When the band of the bend of SiH bonded to Ge and two Si (2 modes per cell) at the reacting site before the step SiH4(g) → SiH3* + H* (at two bonded surface atoms (bare Ge and bare Ge)) on Si(110) slab with H atoms on the remaining surface sites (1.3 nm² cell) is calculated with r2SCAN+rVV10, the lowest harmonic frequency in the band is 609 cm^-1 and the max. harmonic freq. in the band is 639 cm^-1.